DFT results

According to r2SCAN+D3(BJ), monoclinic Pt2 S10 Sn2 Ta1 (C2/m, no. 12) has a S-site bond length averaged over the 3 nearest neighbours of 2.481 Å.
According to r2SCAN+D3(BJ), monoclinic Mo1 Re1 S4 (P2_1/m, no. 11) has a S-site bond length averaged over the 3 nearest neighbours of 2.416 Å.
At the rev-vdW-DF2 level, monoclinic Mo2 S6 V1 (C2/m, no. 12) shows a S-site bond length averaged over the 3 nearest neighbours of 2.406 Å.
At the r2SCAN+rVV10 level, monoclinic Pt1 S8 Sn2 Ti1 (Cm, no. 8) shows a S-site bond length averaged over the 3 nearest neighbours of 2.492 Å.